r2SCAN meta-GGA gives MnMo3 (Pm-3n) an interband ε2 (0.5 eV) of 142, an interband ε2 (0.75 eV) of 96, an interband ε2 (1 eV) of 78, an interband ε2 (1.25 eV) of 63, an interband ε2 (1.5 eV) of 50 and an interband ε2 (2 eV) of 36.